First-principles data

| Formula | Case | Theory | Remark | Result |
|---|---|---|---|---|
| reaction Ru(tmm)(CO)2* → Ru(tmm)(CO)* + CO* on Ru(10-11) | tmm: trimethylenemethane | rev-vdW-DF2 | this method missed its lab check | energy barrier for the surface reaction from the adsorbed initial state 0.36 eV |
| the reaction IrCl2* → IrCl* + Cl* on Al/Ir-terminated IrAl(110) | - | RPBE//rev-vdW-DF2 | only an estimate, as no saddle converged | energy barrier for the surface reaction from the adsorbed initial state 0.17 eV |
| decomposition of surface-bound Ta(CH3O)3 to surface-bound Ta(CH3O)2 and CH3O on silicon-terminated TaSi2(10-12) | - | rev-vdW-DF2 | this method missed its lab check; the surface itself rearranges; only an estimate, as no saddle converged | energy barrier for the surface reaction from the adsorbed initial state 0.63 eV |
| reaction CH3Cl* → CH3* + Cl* on Si-terminated ZrSi2(021) (axes c < a < b) | - | optB88-vdW//rev-vdW-DF2 | the same calculation in rev-vdW-DF2 missed its lab check | energy barrier for the surface reaction from the adsorbed initial state 0.44 eV; transition-state energy referenced to the vapor-phase reactant -0.06 eV |
| surface reaction CH3CH(O)CH2NC* → CH2CH(O)CH2NC* + H* on the Ni-terminated δ-Ni2Si(100) surface (axes b < a < c) | - | optB88-vdW//rev-vdW-DF2 | the same calculation in rev-vdW-DF2 missed its lab check | energy barrier for the surface reaction from the adsorbed initial state 1.03 eV |
| reaction Ta(N(CH3)2)2(NH2)* → Ta(N(CH3)2)2(NH)* + H* on N-terminated ε-TaN(10-11) | - | optB88-vdW//rev-vdW-DF2 | the same calculation in rev-vdW-DF2 missed its lab check | energy barrier for the surface reaction from the adsorbed initial state 0.91 eV |
| the reaction SiH(CH3)2* → SiHCH3* + CH3* on Mo(110) | - | RPBE//rev-vdW-DF2 | - | energy barrier for the surface reaction from the adsorbed initial state 0.57 eV |
| the reaction CH3C(C)O* → CH3CO* + C* on Rh(111) | - | optB88-vdW//rev-vdW-DF2 | the same calculation in rev-vdW-DF2 missed its lab check | energy barrier for the surface reaction from the adsorbed initial state 0.63 eV |
| the reaction C2H5* → CH3* + CH2* on Ru/Si-terminated CsCl-type RuSi(110) | - | rev-vdW-DF2 | this method missed its lab check | energy barrier for the surface reaction from the adsorbed initial state 1.69 eV |
| reaction Ir(MeCp)(cod)* → Ir(cyclo[C(CH2)CHCHCHCH])(cod)* + H* on Ir(111) | cod: 1,5-cyclooctadiene | rev-vdW-DF2 | this method missed its lab check | energy barrier for the surface reaction from the adsorbed initial state 0.61 eV; transition-state energy referenced to the vapor-phase reactant -0.69 eV |
| CNH* → CN* + H* on N/Ti-terminated TiN(100) | - | optB88-vdW//rev-vdW-DF2 | the same calculation in rev-vdW-DF2 missed its lab check | energy barrier for the surface reaction from the adsorbed initial state 0.66 eV |
| Al(N(CH3)2)2Cl* → Al(N(CH3)2)Cl* + N(CH3)2* on the Al/Ni-terminated NiAl(110) surface | - | r2SCAN+rVV10//rev-vdW-DF2 | the same calculation in rev-vdW-DF2 missed its lab check; close to its periodic image, so may depend on the cell's size | energy barrier for the surface reaction from the adsorbed initial state 0.87 eV; transition-state energy referenced to the vapor-phase reactant -2.00 eV |
| the reaction Al(CH3)ClI* → Al(CH3)Cl* + I* on Al-terminated Al3Ti(110) | - | rev-vdW-DF2 | this method missed its lab check; the top lies below the separated reactants or products | energy barrier for the surface reaction from the adsorbed initial state 0.02 eV; transition-state energy referenced to the vapor-phase reactant -1.87 eV |
| surface decomposition of AlI2* to AlI* + I* on the Al termination of θ-CuAl2(001) | - | r2SCAN+rVV10//rev-vdW-DF2 | the same calculation in rev-vdW-DF2 missed its lab check | energy barrier for the surface reaction from the adsorbed initial state 0.38 eV |
| surface reaction CH2C(CH2)NC_ads → CH2CCH2_ads + CN_ads at the Ni/Si-terminated (111) surface of NiSi | - | RPBE//rev-vdW-DF2 | - | energy barrier for the surface reaction from the adsorbed initial state 0.65 eV |
| reaction Ti(CH3)2Cp2* → Ti(cyclo[CCHCHCHCH])(CH3)2(Cp)* + H* on Si-terminated C54-TiSi2(111) | - | rev-vdW-DF2 | this method missed its lab check | energy barrier for the surface reaction from the adsorbed initial state 0.97 eV; transition-state energy referenced to the vapor-phase reactant 0.30 eV |
| elementary step SiCl2F* + * → SiCl2* + F* on NiSi2(111) with Si termination | - | rev-vdW-DF2 | this method missed its lab check | energy barrier for the surface reaction from the adsorbed initial state 1.06 eV |
| CH3NH* → CH3* + NH* on Si-terminated RhSi(011) (MnP-type, b < a < c) | - | r2SCAN+rVV10//rev-vdW-DF2 | the same calculation in rev-vdW-DF2 missed its lab check | energy barrier for the surface reaction from the adsorbed initial state 2.91 eV |
| elementary step AlH(CH3O)* + * → Al(CH3O)* + H* on Al3Ta(110) with Al termination | - | RPBE//rev-vdW-DF2 | the saddle is mainly another motion than the bond's breaking; the top lies below the separated reactants or products | energy barrier for the surface reaction from the adsorbed initial state 0.84 eV |
| splitting of adsorbed SiHI2 into adsorbed SiHI and one iodine adatom on the silicon-terminated (10-11) plane of hexagonal MoSi2 | - | rev-vdW-DF2 | this method missed its lab check; the surface itself rearranges; an adsorbate has partly split | energy barrier for the surface reaction from the adsorbed initial state 0.18 eV |
| reaction Al(CH3)3F* → Al(CH3)3* + F* on Al-terminated RuAl(100) precovered with 16.7 F per nm² | 1.07 nm² cell | RPBE//rev-vdW-DF2 | the surface itself rearranges; an adsorbed state may be short-lived; the barrier may be far too high, as the path may not begin at the reactant's lowest pose; the saddle has no imaginary mode on a rigid slab; the layer rearranges into a higher form than its reference, and a lower one may exist; the search may have missed a lower arrangement of the layer | energy barrier for the surface reaction from the adsorbed initial state 0.92 eV; Ea of the reverse step, with the products adsorbed apart as the reference 0.81 eV |
| reaction Co(iPr-dad)2* → Co(iPr-dad)* + iPr-dad* on Al/Co-terminated CoAl(110) | iPr-dad: 1,4-diisopropyl-1,4-diazabutadiene | optB88-vdW//rev-vdW-DF2 | the same calculation in rev-vdW-DF2 missed its lab check; DFT didn't follow the whole path | energy barrier for the surface reaction from the adsorbed initial state 0.59 eV; transition-state energy referenced to the vapor-phase reactant -1.47 eV |
| reaction Si2H6* → 2 SiH3* on Si-terminated CoSi2(111) precovered with 1.8 PF3 per nm² | 1.12 nm² cell | RPBE//rev-vdW-DF2 | the reactant is unbound in this method, so this means little | energy barrier for the surface reaction from the adsorbed initial state 1.16 eV |
| dissociation of adsorbed SiClF2 into adsorbed SiF2 and an adsorbed Cl atom on Si-terminated PtSi(011) (axes b < a < c) | - | rev-vdW-DF2 | this method missed its lab check | energy barrier for the surface reaction from the adsorbed initial state 0.35 eV |